## the aqueous cleavage of the Ge-N bond of GeF3-NH2 (a cluster model of the oxidised surface of a nitride of Ge) by water, 3 further explicit waters, in pure water, associative path
DLPNO-CCSD(T)/CBS//B3LYP-D4 plus ωB97M-V/SMD solvation results
remark: this method missed its lab check; the change with temperature is unreliable
log10 of the Eyring rate constant per bond (s⁻¹) in pure water at 80 °C: 1.1
log10 of the Eyring rate constant per bond (s⁻¹) in pure water at 160 °C: 3.2

## a regular Si-Si bond with added S near the interface of SiO2 on Si(001), 0.2 Å into the amorphous SiO2 from interface 2
r2SCAN results
remark: one site in one model; shallow levels aren't counted; includes a wider rearrangement of the stack
equilibrium charge state for any Fermi level position in the Si gap: 0.00 e